Calculated properties

MS-PBEl run on orthorhombic MgRh3B (space group Amm2, No. 38), neutral boron self-interstitial, periodic cell with 30 atoms finished: DOS near EF (about ±0.4 eV) = 0.569 states/eV per atom